Calculated properties

Co3Ni in Pm-3m by r²SCAN → magnetic moment per atom 1.6 Bohr magnetons per atom
EuPd2Pt2Ag in Imm2 by vdW-DF-cx+U → magnetic moment per atom 1.2 Bohr magnetons per atom
rhombohedral NiPtF6 in R-3, under biaxial strain of -0.75% in the (10-10) plane by B1WC → magnetic moment per atom 0.2 Bohr magnetons per atom [expt.: unstrained NiPtF6 (LiSbF6 type, R-3): saturation moment per atom 0.136 μB (4.2 K, magnetization vs 1/H)]
MnSn in P213 by HISS → magnetic moment per atom 2.1 Bohr magnetons per atom